B₁₀CaO₁₉Pu₂ in #5
functional: r2SCAN
total magnetic moment per atom: 0.31 μ_B/atom

C₂La₂Mn in #12
functional: r2SCAN
total magnetic moment per atom: 0.00 μ_B/atom

AgCu₄F₇ in #44
functional: r²SCAN+U
total magnetic moment per atom: 0.00 μ_B/atom

U2SnN2 in I4/mmm
functional: r2SCAN
total magnetic moment per atom: 0.60 μ_B/atom

BaCa₄Zn in #123
functional: r2SCAN
total magnetic moment per atom: 0.01 μ_B/atom

O₆PdRuSr in #149
functional: r2SCAN
total magnetic moment per atom: 0.22 μ_B/atom

BeF₆GdK in #11
functional: r2SCAN
total magnetic moment per atom: 0.78 μ_B/atom

Cr₃KSe₃ in #176
functional: r2SCAN
total magnetic moment per atom: 0.00 μ_B/atom

MnO₇P₂Ra in #2
functional: r²SCAN+U
total magnetic moment per atom: 0.00 μ_B/atom

LiNiScF6 in P42nm
functional: r²SCAN+U
total magnetic moment per atom: 0.22 μ_B/atom

Li2OsBr6 in P-31m
functional: r²SCAN+rVV10
total magnetic moment per atom: 0.00 μ_B/atom

YMnCrO6 in P-31c
functional: r²SCAN+U
total magnetic moment per atom: 0.44 μ_B/atom